[r2SCAN0] chalcopyrite CuGaSe2 (space group I-42d): bulk modulus K = 71 GPa [expt.: bulk modulus 71 GPa (chalcopyrite)]
[revPBE] cubic vanadium nitride: bulk modulus K = 272 GPa [expt.: VN (B1, Fm-3m): bulk modulus 268 GPa (film on MgO substrate)]